Simulation summary

Calculations on the gas-phase ion-pair formation e⁻ + Mg(EtCp)F → MgF⁺ + EtCp⁻ + e⁻ with B2GP-PLYP-D3(BJ)//ωB97X-D3(BJ) (remark: not checked against measurements) yield a 0 K thermochemical limit for the reaction of 9.63 eV.
With CCSD(T)//ωB97X-D3(BJ), we obtain for the gas-phase dissociative electron attachment e⁻ + AcOnBu → nBu⁻ + OAc (parent molecule: butyl acetate) (remark: not checked against measurements) a 0 K thermochemical limit for the reaction of 3.84 eV.
With CCSD(T)//ωB97X-D3(BJ), we obtain for the gas-phase ion-pair formation e⁻ + LaCl2(OtBu) → LaCl(OtBu)⁺ + Cl⁻ + e⁻ (remark: not checked against measurements) a 0 K thermochemical limit for the reaction of 6.94 eV.
With r²SCAN-D4//ωB97X-D3(BJ), we obtain for the gas-phase dissociative electron attachment e⁻ + CrCp(NH2) → Cr(NH2) + Cp⁻ (remark: not checked against measurements) a 0 K thermochemical limit for the reaction of 1.68 eV.
With PBE0-D3(BJ)//ωB97X-D3(BJ), we obtain for the gas-phase dissociative ionization e⁻ + GaCl2(iPr-amd) → GaCl(iPr-amd) + Cl⁺ + 2 e⁻ (iPr-amd: N,N'-diisopropylacetamidinato) (remark: not checked against measurements) a 0 K thermochemical limit for the reaction of 17.48 eV.
Calculations on the gas-phase dissociative electron attachment e⁻ + Zr(NH2)3(NMe2) → Zr(NH2)2(NMe2) + NH2⁻ with CCSD(T)//ωB97X-D3(BJ) (remark: not checked against measurements) yield a 0 K thermochemical limit for the reaction of 3.51 eV.
With B2GP-PLYP-D3(BJ)//ωB97X-D3(BJ), we obtain for the gas-phase ion-pair formation e⁻ + Co(CO)(NO)(NMe3) → Co(NO)(NMe3)⁻ (as loosely held pieces) + CO⁺ + e⁻ (remark: not checked against measurements; another form is lower in this method) a 0 K thermochemical limit for the reaction of 15.62 eV.
Calculations on the gas-phase ion-pair formation e⁻ + AsH(NEt2)2 → AsH(NEt2)⁻ + NEt2⁺ (rearranged) + e⁻ with r²SCAN-D4//ωB97X-D3(BJ) (remark: not checked against measurements) yield a 0 K thermochemical limit for the reaction of 6.31 eV.
With r²SCAN-D4//ωB97X-D3(BJ), we obtain for the gas-phase dissociative ionization e⁻ + MgCp(OtBu) → Mg(OtBu) + Cp⁺ + 2 e⁻ (remark: not checked against measurements) a 0 K thermochemical limit for the reaction of 11.56 eV.
With PBE0-D3(BJ)//ωB97X-D3(BJ), we obtain for the gas-phase ion-pair formation e⁻ + Cu(nacnac)(SMe2) → Cu(SMe2)⁻ (as loosely held pieces) + nacnac⁺ (rearranged) + e⁻ (nacnac: N,N'-dimethyl-2,4-pentanediiminato) (remark: not checked against measurements; a ground state's spin is unsure) a 0 K thermochemical limit for the reaction of 7.39 eV.
Calculations on the gas-phase DEA pathway from Mg(OAc)<sub>2</sub> to the fragment anion OAc⁻ and its neutral counterpart Mg(OAc) with CCSD(T)//ωB97X-D3(BJ) (remark: not checked against measurements) yield a 0 K thermochemical limit for the reaction of 2.44 eV.
Calculations on the gas-phase dissociative electron attachment e⁻ + WCl5(NMe3) → WCl4(NMe3)⁻ + Cl with PBE0-D3(BJ)//ωB97X-D3(BJ) (remark: not checked against measurements) yield a 0 K thermochemical limit for the reaction of 0.69 eV.
With PBE0-D3(BJ)//ωB97X-D3(BJ), we obtain for the gas-phase dissociative electron attachment e⁻ + Fe(C6H6)(C4H6) → Fe(C6H6)⁻ + 1,3-C4H6 (ligand: butadiene) (remark: not checked against measurements; the double hybrid and the other functionals disagree; a ground state's spin is unsure) a 0 K thermochemical limit for the reaction of 1.62 eV.
Calculations on the gas-phase dissociative ionization e⁻ + Mo(NtBu)2(NMe2)2 → Mo(NtBu)2(NMe2) + NMe2⁺ (rearranged) + 2 e⁻ with B2GP-PLYP-D3(BJ)//ωB97X-D3(BJ) (remark: not checked against measurements) yield a 0 K thermochemical limit for the reaction of 9.18 eV.
With B2GP-PLYP-D3(BJ)//ωB97X-D3(BJ), we obtain for the gas-phase dissociative ionization e⁻ + SeMe(NiPr2) → SeMe⁺ + NiPr2 + 2 e⁻ (remark: not checked against measurements) a 0 K thermochemical limit for the reaction of 10.78 eV.
Calculations on F atom elimination from MoFCl<sub>5</sub> upon gas-phase electron capture to leave the MoCl<sub>5</sub>⁻ anion with CCSD(T)//ωB97X-D3(BJ) (remark: not checked against measurements; some of this molecule's thresholds have a large triples correction) yield a 0 K thermochemical limit for the reaction of -1.39 eV.
Calculations on the gas-phase dissociative ionization e⁻ + Mo(NMe2)3 → Mo(NMe2)2 + NMe2⁺ (rearranged) + 2 e⁻ with ωB97M-V//ωB97X-D3(BJ) (remark: not checked against measurements) yield a 0 K thermochemical limit for the reaction of 8.90 eV.
Calculations on the gas-phase dissociative ionization e⁻ + SnCl2(PMe3) → SnCl2 + PMe3⁺ + 2 e⁻ with CCSD(T)//ωB97X-D3(BJ) (remark: not checked against measurements) yield a 0 K thermochemical limit for the reaction of 8.92 eV.
With CCSD(T)//ωB97X-D3(BJ), we obtain for the gas-phase dissociative ionization e⁻ + TeCl(OSiMe3) → TeCl + OSiMe3⁺ (rearranged) + 2 e⁻ (remark: not checked against measurements) a 0 K thermochemical limit for the reaction of 8.95 eV.
With r²SCAN-D4//ωB97X-D3(BJ), we obtain for the gas-phase dissociative ionization e⁻ + La(NH2)(OiPr)2 → La(NH2)(OiPr) + OiPr⁺ (rearranged) + 2 e⁻ (remark: not checked against measurements) a 0 K thermochemical limit for the reaction of 10.19 eV.
Calculations on the gas-phase dissociative ionization e⁻ + Fe(CO)4(NMe3) → Fe(CO)3(NMe3)⁺ + CO + 2 e⁻ with B2GP-PLYP-D3(BJ)//ωB97X-D3(BJ) (remark: not checked against measurements; the double hybrid and the other functionals disagree; a ground state's spin is unsure) yield a 0 K thermochemical limit for the reaction of 9.23 eV.
Calculations on the gas-phase ion-pair formation e⁻ + NbF5(OMe2) → NbF5⁻ + Me2O⁺ + e⁻ with ωB97M-V//ωB97X-D3(BJ) (remark: not checked against measurements) yield a 0 K thermochemical limit for the reaction of 8.79 eV.
Calculations on the gas-phase dissociative ionization e⁻ + Cu(dmae)2 → Cu(dmae)⁺ + dmae + 2 e⁻ (dmae: 2-dimethylaminoethoxo) with r²SCAN-D4//ωB97X-D3(BJ) (remark: not checked against measurements) yield a 0 K thermochemical limit for the reaction of 10.47 eV.
Calculations on the gas-phase dissociative electron attachment e⁻ + La(SiMe3)Cl2 → La(SiMe3)Cl⁻ + Cl with ωB97M-V//ωB97X-D3(BJ) (remark: not checked against measurements) yield a 0 K thermochemical limit for the reaction of 4.46 eV.
With CCSD(T)//ωB97X-D3(BJ), we obtain for the gas-phase dissociative electron attachment e⁻ + Zr(NMe2)(OH)3 → Zr(NMe2)(OH)2⁻ + OH (remark: not checked against measurements) a 0 K thermochemical limit for the reaction of 4.99 eV.
With CCSD(T)//ωB97X-D3(BJ), we obtain for the gas-phase dissociative electron attachment e⁻ + PCl2(NEt2) → PCl(NEt2)⁻ + Cl (remark: not checked against measurements) a 0 K thermochemical limit for the reaction of 2.18 eV.
With r²SCAN-D4//ωB97X-D3(BJ), we obtain for the gas-phase dissociative ionization e⁻ + CrO2(NMe2)2 → CrO2(NMe2)⁺ + NMe2 + 2 e⁻ (remark: not checked against measurements; the double hybrid and the other functionals disagree) a 0 K thermochemical limit for the reaction of 11.15 eV.
Calculations on the gas-phase dissociative ionization e⁻ + Nb(SiMe3)F4 → NbF4 + SiMe3⁺ + 2 e⁻ with r²SCAN-D4//ωB97X-D3(BJ) (remark: not checked against measurements) yield a 0 K thermochemical limit for the reaction of 8.30 eV.
With B2GP-PLYP-D3(BJ)//ωB97X-D3(BJ), we obtain for the gas-phase dissociative ionization e⁻ + LaH(NMe2)2 → LaH(NMe2) + NMe2⁺ (rearranged) + 2 e⁻ (remark: not checked against measurements) a 0 K thermochemical limit for the reaction of 9.34 eV.
With B2GP-PLYP-D3(BJ)//ωB97X-D3(BJ), we obtain for the gas-phase dissociative ionization e⁻ + Mn(EtCp)(OH) → Mn(OH) + EtCp⁺ + 2 e⁻ (remark: not checked against measurements; a ground state's spin is unsure) a 0 K thermochemical limit for the reaction of 11.04 eV.
Calculations on the gas-phase dissociative electron attachment e⁻ + NiH(iPr-amd) → NiH⁻ + iPr-amd (iPr-amd: N,N'-diisopropylacetamidinato) with r²SCAN-D4//ωB97X-D3(BJ) (remark: not checked against measurements; a ground state's spin is unsure) yield a 0 K thermochemical limit for the reaction of 2.62 eV.
Calculations on the gas-phase dissociative ionization e⁻ + CrO2(OH)(OtBu) → CrO(OH)(OtBu) + O⁺ + 2 e⁻ with ωB97M-V//ωB97X-D3(BJ) (remark: not checked against measurements; the double hybrid and the other functionals disagree) yield a 0 K thermochemical limit for the reaction of 17.71 eV.